DFT results

FeCoO4 (P2/m) by DFT (LDA) → magnetic moment 0.5 μB per atom
scacchite (MnCl2) (R-3m, rhombohedral), two-dimensional structure, layer count 3 by DFT-HSE06 (remark: not the ground state) → magnetic moment 1.7 μB per atom
HfVO4 (Cmmm, orthorhombic), (010)-oriented surface, 10.0 Å slab by revPBE (remark: doubtful) → magnetic moment 0.2 μB per atom
Pt2NiPd2 (Cm, monoclinic) by DFT-PBEsol → magnetic moment 0.4 μB per atom
Cu, (0001) film, about 14 Å thick, with Co for the outermost Cu by DFT-PBE → magnetic moment 0.5 μB per atom
CoAg (P-6m2) by DFT-PBE → magnetic moment 0.9 μB per atom
bcc Fe (Im-3m), (111) surface, 4.1 Å film by DFT-PBEsol → magnetic moment 2.8 μB per atom
1T-CrTe2, two-dimensional structure, layer count 4 by LDA (VWN) → magnetic moment 0.8 μB per atom
Co2AgPd (P2/m) by DFT-PBEsol → magnetic moment 1.0 μB per atom
LaNdO3 (P3m1) by DFT-PBEsol → magnetic moment 0.6 μB per atom
fcc Ni, (001)-oriented surface, 10.4 Å slab by DFT-PBEsol (remark: doubtful) → magnetic moment 0.6 μB per atom
Pd2Ni3, (100) slab, ~7 Å thick ({211} of the parent cubic lattice), outermost Pd replaced by Pt by PW91 → magnetic moment 0.6 μB per atom
CoPtAuCu (Pmm2), (110) surface, 4.4 Å film by DFT-PBE → magnetic moment 0.6 μB per atom
Al2Cu, (100) slab, thickness ~13 Å, Ru replacing the outermost Cu atoms by DFT-PBE → magnetic moment 0.1 μB per atom
Ru2CoCuAl2 (Cmmm, orthorhombic), (100)-oriented surface, 8.2 Å slab by DFT-PBE → magnetic moment 0.3 μB per atom
NiAs-type CrSb, (11-20)-oriented surface, 7.9 Å slab by DFT-PBEsol → magnetic moment 1.4 μB per atom